Task: estimate the r²SCAN with the coupling to phonons result for La3Al (space group Pm-3m).
Answer: electronic specific heat coefficient γ calculated with r2SCAN 63.62 mJ/(mol K²)

Q: What does r²SCAN with the coupling to phonons give for tetragonal HfTa2Nb5 (space group P4/mmm)?
A: The electronic specific heat coefficient γ calculated with r2SCAN is 86.11 mJ/(mol K²).

Task: estimate the r²SCAN with the coupling to phonons result for orthorhombic BeTaTe (space group Cmcm).
Answer: electronic specific heat coefficient γ calculated with r2SCAN 5.07 mJ/(mol K²)

Q: What does r²SCAN with the coupling to phonons give for rhombohedral Zr6TiN6H2 (space group R3m)?
A: The electronic specific heat coefficient γ calculated with r2SCAN is 6.38 mJ/(mol K²).

Q: What does r²SCAN with the coupling to phonons give for CsNb6S8 (space group P-6)?
A: The electronic specific heat coefficient γ calculated with r2SCAN is 7.10 mJ/(mol K²).

Q: What does r²SCAN with the coupling to phonons give for Fr2Cs2Se (space group R-3m)?
A: The electronic specific heat coefficient γ calculated with r2SCAN is 8.71 mJ/(mol K²).

Q: What does r²SCAN with the coupling to phonons give for Mo3Al2Ge4 (space group C222)?
A: The electronic specific heat coefficient γ calculated with r2SCAN is 17.07 mJ/(mol K²).

Q: What does r²SCAN with the coupling to phonons give for tetragonal Ra4Hg2SnBi (space group P4/mmm)?
A: The electronic specific heat coefficient γ calculated with r2SCAN is 18.07 mJ/(mol K²).

Task: estimate the r²SCAN with the coupling to phonons result for cubic Zr7TaN8 (space group Fm-3m).
Answer: electronic specific heat coefficient γ calculated with r2SCAN 27.02 mJ/(mol K²)

Q: What does r²SCAN with the coupling to phonons give for Tm4S3 (space group Pm-3m)?
A: The electronic specific heat coefficient γ calculated with r2SCAN is 9.83 mJ/(mol K²).

Task: estimate the r²SCAN with the coupling to phonons result for Ti4ZnSi2B4 (space group Cmmm).
Answer: electronic specific heat coefficient γ calculated with r2SCAN 13.41 mJ/(mol K²)

Q: What does r²SCAN with the coupling to phonons give for orthorhombic BaAu (space group Cmcm)?
A: The electronic specific heat coefficient γ calculated with r2SCAN is 4.88 mJ/(mol K²).